Calculated properties

interfacial Ni in the Ir(111)/Ti-TiN(111) coincidence interface (Ti-terminated TiN), one solute atom per 1.02 nm², with TiN strained 0.8% and 0.8% to fit a 16:13 surface-cell match at 13.9° rotation; r2SCAN (remark: this method missed its lab check; an idealized interface, with no sites tried inside the TiN; the conductor would break within itself first); Δ(2γ_int) per solute atom in the Rice-Wang model, solute on the TiN fracture surface (negative = embrittling): 0.35 eV; change in interfacial work of separation ΔW_sep per area, solute on the TiN side after fracture: 0.05 J m⁻²
gas-phase reaction Ti(CF3)(NMe2)3 → Ti(NMe2)3 + CF3; r2SCAN-D4//PBE0-D3(BJ); BDE at 298 K: 299.8 kJ mol⁻¹
CH3N(CH)CH2* dissociation to CH3N(C)CH2* + H* at the (110) surface of molybdenum; harmonic transition-state theory on r2SCAN+rVV10//rev-vdW-DF2 (remark: the same calculation in rev-vdW-DF2 missed its lab check on barriers); log10 of the rate constant of the forward reaction in s⁻¹ at 200 °C: 8.1; log10 of the rate constant of the forward reaction in s⁻¹ at 300 °C: 9.0; log10 of the rate constant of the forward reaction in s⁻¹ at 400 °C: 9.6; log10 of the reverse rate constant in s⁻¹ at 300 °C, per site at unit coverages: 4.8
alpha-quartz silicon(IV) oxide, Ga incorporated on the Si sublattice next to S incorporated on the O sublattice, charge +1, atom: O with 1 S at 1.65 Å and 1 Si at 1.70 Å, 1.6 Å from the defect; PBEsol ΔSCF on r2SCAN geometries (remark: such values missed their lab check); ΔE_B(O 1s) relative to the perfect crystal: 1.56 eV
gaseous RuClBr⁺, quartet, cation of: bromochlororuthenium; PBE0-D3(BJ)//ωB97X-D3(BJ); ΔE_elec(sextet − quartet): 0.01 eV
La-Nb co-doped m-ZrO2 (P21/c), 6.25 cat% La and 6.25 cat% Nb, cell and ions relaxed to zero stress, single Zr28La2Nb2O64 SQS cell; HSE06 (remark: not checked against measurements); average high-frequency dielectric constant ε_∞: 4.56
amorphous In-Ga-Zn-O (In:Ga:Zn = 3:1:2), O atom (bonded to 3 In and 1 Ga at 1.85 to 2.36 Å), quenched structure 3, no defects; LAK on r2SCAN geometries (remark: such values missed their lab check; a learned potential made the glass); ¹⁷O C_Q: -3.89 MHz
aqueous [MoO3(C9H6NO)(H2O)]⁻ ion, distorted octahedral, singlet, ligand bound by 1 phenolic O and 1 ring N; ligand, in any protonation state: 8-hydroxyquinolinate; B3LYP-D4/C-PCM with no outer waters; bond length from Mo to the ligand's phenolic O: 2.113 Å; d(Mo–N_ring): 2.343 Å; shortest bond length from Mo to oxo: 1.739 Å; longest bond length from Mo to oxo: 1.749 Å; r(Mo–O_water): 2.502 Å
the reaction CH2CNCH2* → CH2NCCH* + H* on Ni/Si-terminated NiSi(111); RPBE//rev-vdW-DF2 (remark: the surface itself rearranges); activation energy from the adsorbed reactant: 1.05 eV
alpha-aluminum(III) oxide, C incorporated on the O sublattice next to the O vacancy, ground-state configuration in each charge state; HSE06 (remark: its two charges lie on unlike sites or axes; not checked against measurements); (2+/+) double donor level above the valence band: 2.87 eV; rate of change with pressure of E_T − E_V for the (+2/+1) level: 21 meV/GPa; pressure derivative of the (+2/+1) level depth below the conduction-band minimum: 31 meV/GPa
bare Cu(111), reaction [C4H9S]* + Hf(OiPr)4 → OiPr* + [C4H9S]Hf(OiPr)3 (Hf(OiPr)4 = tetraisopropoxohafnium) at a full inhibitor layer of butanethiol (bound by BuSH → C4H9S* + ½ H2; 6.1 per nm²), less one molecule per cell,, 1.48 nm² cell; r2SCAN+rVV10 (remark: not checked against measurements; a higher saddle may lie on the way; a surface atom is drawn up, over an unknown barrier; an inhibitor lifts off the surface, over an unknown barrier; from a constrained structure, not a true saddle; the true top may be higher); apparent activation energy relative to the separated reactants: 2.31 eV; activation barrier from the adsorbed state: 3.22 eV
Ge–Ge bond scission by aqueous HF2⁻ in Ge(SiH3)2(OH)-GeH3 (SiGe cluster model), with 3 extra explicit water molecules and 1 M etchant, via a direct route with no adduct, other than the lowest route identified; r2SCAN-D4/SMD//B3LYP-D4 (remark: this method missed its lab check; ωB97M-V's barriers for Ge and SiGe are far above those from measured etch rates); ΔG‡ at 25 °C (maximum rise in G from the reactants or any prior minimum): 136.1 kJ mol⁻¹